{"compound": "(101)-oriented alpha-cristobalite SiO2 with 4.9 Q3 Si-OH surface sites per nm²", "system": "band of the bend of OH bonded to Hf (mixed with the torsion of OH bonded to Hf; one mode per cell) at the reacting site after the step O-HfBr3* + H2O → O-HfBr2(OH)* + HBr (earlier: HfBr4 binds at O-H and loses Br as HBr), 1.6 nm² surface cell", "method": "rev-vdW-DF2", "remark": "such values missed their lab check in r2SCAN+rVV10; the product may have lower forms; less sure, as it couples to atoms that were held", "harmonic wavenumber [cm-1]": 564}